[r²SCAN+rVV10] C18H12O14Yb2 in P-1: mean Bader basin volume (Yb) = 11.8 Å³, mean Bader basin volume (H) = 4.6 Å³, mean Bader basin volume (C) = 9.2 Å³, mean Bader basin volume (O) = 15.5 Å³
[r²SCAN+U] U5O12Cl in Pmma, No. 51: mean Bader basin volume (U) = 15.4 Å³, mean Bader basin volume (O) = 15.5 Å³, mean Bader basin volume (Cl) = 28.0 Å³
[r²SCAN] CoNi6Sn in P-6m2: mean Bader basin volume (Co) = 11.1 Å³, mean Bader basin volume (Ni) = 11.3 Å³, mean Bader basin volume (Sn) = 14.2 Å³
[r²SCAN+rVV10] C4H9Br3FMnN in P2_1, No. 4: mean Bader basin volume (N) = 10.8 Å³, mean Bader basin volume (H) = 5.4 Å³, mean Bader basin volume (Mn) = 12.1 Å³, mean Bader basin volume (C) = 8.1 Å³, mean Bader basin volume (Br) = 35.7 Å³, mean Bader basin volume (F) = 15.0 Å³